| Formula | Symmetry | Theory | Result | measured |
|---|---|---|---|---|
| NbN | I41md | PBE | computed energy gap 0.36 eV | NbN (δ, cubic, Fm-3m): band gap 0 eV (a metal, no gap) |
| NbWSiGe | Pmm2 | PBEsol | mean atomic volume 15.7 Å³ per atom | - |